Calculated properties

We ran DFT-r2SCAN on the calcium silver fluoride CaAgF₄ [I4₁/a] and found that its elastic constant (C11) is 147 GPa, its elastic constant (C12) is 103 GPa, its elastic constant (C13) is 42.2 GPa, its elastic constant (C33) is 55.4 GPa, its elastic constant (C44) is 18.9 GPa and its elastic constant (C66) is 47.1 GPa.